r²SCAN+rVV10 predicts that an isolated Co adatom on Al(111) whose top layer contains Sn at a fraction of 1/4 (remark: functionals disagree on its spin; the added element's arrangement is assumed) has a distance to the nearest Al atom (at the easiest hop's saddle) of 2.25 Å, a height above the clean surface's outermost atom (at the easiest hop's saddle) of 0.56 Å and a magnitude of its Hirshfeld spin moment (at the easiest hop's saddle) of 1.62 μB. PBEsol on HSE06 geometries predicts that a Ta–La defect pair (Ta_{Hf}–La_{Zr}) in hafnium zirconate (HfZrO₄) (Pc, no. 7) (polar orthorhombic phase, Hf and Zr in alternate (001) planes, charge +1, spin 1/2, about C1 symmetry, nucleus: Zr with 7 O at 2.02 to 2.27 Å, 2.12 Å from the atom with the most spin) (remark: a lower, rearranged state exists; the isotropic part lacks core polarization) has an axial ⁹¹Zr hyperfine coupling b (A∥ = a + 2b) of -0.99 MHz. HISS + one-dimensional multiphonon theory with HSE06 coupling predicts that substitutional Au on the Ga site (Au_{Ga}) in cubic gallium(III) arsenide (total spin moment of 2 μB in the 0 charge state and 1 μB in the -1 charge state) (remark: the spin is unsure; from an extrapolated curve; other routes probably dominate; such values missed their lab check badly, and real capture can be far faster) has a direct multiphonon capture cross-section at 300 K (hole capture at charge -1) of 1.1e-16 cm². DFT (r2SCAN) predicts that the recoil ejection of Sr from the surface of bare tetragonal SrTiO3(001), SrO-ended (momentum imparted along the outward normal to Sr lying 0.19 Å below the uppermost atom and held to the surface by 8 Sr-O bonds, 1.21 nm² surface cell at 0 K) (remark: on a coarse k-mesh that may miss the band edges) has a computed band gap of the slab (before the kick) of 2.38 eV. rev-vdW-DF2 gives the reaction Ru(C2H5)Cp(CO)2* → Ru(cyclo[CCHCHCHCH])(C2H5)(CO)2* + H* on Ru(10-15) precovered with 11.8 H per nm² (A = 1.69 nm²) (remark: this method missed its lab check on clean surfaces' barriers; only an estimate, as no saddle converged; it binds differently on the clean surface) an energy of the transition state less that on the clean surface, both relative to the gas of 1.69 eV. DFT-PBEsol gives polar orthorhombic HfO₂ (space group 29) with cation-site Gd at 6.25% and compensating O vacancies on 1.56% of the O sublattice (in-plane cell vectors of the polar phase's (001) plane scaled by +3% biaxial strain, own orientation of lowest energy, one special quasi-random Hf₃₀Gd₂O₆₃ cell) (remark: not checked against measurements) a shortest edge of the pseudocubic cell of 4.950 Å, a middle edge of the pseudocubic cell of 5.187 Å and a longest edge of the pseudocubic cell of 5.404 Å. HSE06//r²SCAN+rVV10 gives the AlN (0001) face bearing H₂O on one in four first-layer Al atoms and OH on all the others, once it has adsorbed 1.0 HF/nm² (cell area 1.00 nm²) (remark: a rebuilt layer, which a real surface needn't reach; the polar slab has an unscreened field; the starting surface has a lower form) a shift of the vacuum level from the unmodified surface (against the potential deep in the slab) of 0.69 eV. vdW-DF2 predicts that CoCp2 adsorbed on bare Pt(111) (molecular adsorption, coverage 0.94 nm⁻²) (remark: the same calculation in r2SCAN+rVV10 missed its lab check; partly dissociated, with a bond stretched by over 18%) has an adsorption energy (negative if bound) of -1.22 eV. r²SCAN on r²SCAN+rVV10 geometries predicts that reacted SnCl4 (split into Cl2Sn (on Si and Ti) and 2 × Cl (on Ti)) on bare C54-phase TiSi₂(001) (θ = 0.64 nm⁻²) (remark: the thin slab distorts; the surface is metastable, as it has a lower form; other products may be lower) has a work function with the adsorbate of 4.66 eV. r²SCAN+rVV10 on rescaled rev-vdW-DF2 geometries predicts that the Ti₅Si₃(0001) slab with one In atom substituted at the Si site 5.1 Å below its Si/Ti-terminated surface (remark: the same calculation in rev-vdW-DF2 missed its lab check on pure metals; the slab may have a lower magnetic state; run without spin, though it may be magnetic) has a substitution energy (In taken from gaseous InH3 minus 3/2 H2, Si returned to solid Si) of 0.15 eV. HSE06 + transition-state theory with r²SCAN prefactors gives oxygen vacancy in amorphous In–Ga–O (In:Ga = 1:5) (average over sites) (remark: a learned potential made the glass; not checked against measurements; leaves out hops that are too fast for the theory, which lowers the mean) a log10 of the lowest-barrier hop's rate per second (charge +2, the vacancy moves, at 100 °C) of 2.3, a log10 of the lowest-barrier hop's rate per second (charge +2, the vacancy moves, at 250 °C) of 5.3 and a log10 of the lowest-barrier hop's rate per second (charge +2, the vacancy moves, at 400 °C) of 7.0. DFT-PBEsol predicts that randomly distributed Al_Si substitutional defects in nickel monosilicide (NiSi) (Pnma, no. 62) (defect-to-lattice-site ratio 3.1:100, corresponding to 6% of the silicon positions) has a root-mean-square displacement of the atoms from their lattice sites of 0.05 Å and a largest principal strain against the perfect crystal at equal volume (in any cell, uncertain by up to 2 points) of 1.0 %.